Simulation summary

We ran DFT-r2SCAN on hexagonal BiSnAg₆ (P6̄m2) and found that its electronic density of states at the Fermi level N(E_F) is 0.31 per eV per atom.

We ran DFT-r2SCAN on cubic Ni₂Ti₄O (Fd3̄m) and found that its electronic density of states at the Fermi level N(E_F) is 0.64 per eV per atom.

When Ta3Mo2Ir (P4/mmm) is calculated with DFT-r2SCAN, the occupation n_5d per Ta atom is 3.8, the occupied Ta 5d band centre relative to E_F is -2.71 eV, the occupation n_4d per Mo atom is 5.4, the occupied Mo 4d band centre relative to E_F is -2.21 eV, the occupation n_5d per Ir atom is 7.9 and the occupied Ir 5d band centre relative to E_F is -3.82 eV.

We ran DFT-r2SCAN on monoclinic NiMg₃Y (P2₁/m) and found that its width of the photon-energy range with hyperbolic dispersion is 0.00 eV and its average imaginary part of the interband relative permittivity (800–2500 nm) is 50.